DFT results

Ag9InSnSb (space group P4mm), +1.6% uniaxial strain along [110] | SevenNet-l3i5 (machine-learned potential) | energy relative to the unstrained cell 0.422 meV/atom | uniaxial stress, positive in tension 0.420 GPa
β-GaAlO3, +1.2% biaxial strain in the (010) plane | RPBE | energy relative to the unstrained cell 3.096 meV/atom | mean in-plane stress, positive in tension 3.811 GPa
ordered PbTe0.5S0.5 (space group R-3m), +1.5% biaxial strain in the (0001) plane | r²SCAN | energy relative to the unstrained cell 2.987 meV/atom | mean in-plane stress, positive in tension 1.053 GPa
Ge3Si (space group P3m1), +1.8% shear strain between [1-100] and [0001] | PBEsol | energy relative to the unstrained cell 0.838 meV/atom | shear stress 0.704 GPa